Simulation summary

With PBEsol, we obtain for orthorhombic Hf3NiP (Cmcm) (remark: without LO-TO splitting) a highest Γ-point phonon frequency of 421 cm⁻¹.
With r²SCAN, we obtain for rhombohedral La6UO12 (R-3) ((0001)-plane biaxial strain: +0.5%) (remark: without LO-TO splitting) a highest Γ-point phonon frequency of 689 cm⁻¹.
Calculations on tetragonal In4BP5 (I-4m2) with PBEsol (remark: without LO-TO splitting) yield a highest Γ-point phonon frequency of 572 cm⁻¹.
Calculations on orthorhombic PbHgSe2 (Pmc21) with MACE-MPA-0 (machine-learned potential) (remark: without LO-TO splitting) yield a highest Γ-point phonon frequency of 160 cm⁻¹.
Calculations on monoclinic ordered Ge0.5Sn0.5Se0.25Te0.75 (C2/m) with MACE-MPA-0 (machine-learned potential) (remark: without LO-TO splitting) yield a highest Γ-point phonon frequency of 146 cm⁻¹.
With MEAM (force field), we obtain for orthorhombic Pt5Ni7 (C222) (remark: without LO-TO splitting) a highest Γ-point phonon frequency of 257 cm⁻¹.
With PBEsol, we obtain for orthorhombic TiMnCoPt (Pmmm) (remark: without LO-TO splitting) a highest Γ-point phonon frequency of 286 cm⁻¹.
With PBEsol, we obtain for BaMgS2 (Pmmn) (remark: without LO-TO splitting) a highest Γ-point phonon frequency of 359 cm⁻¹.